Calculated properties

crystal	space group	functional	total magnetic moment per atom [μB/atom]
Ti<sub>2</sub>Ge	P-62m	r²SCAN+rVV10	0.00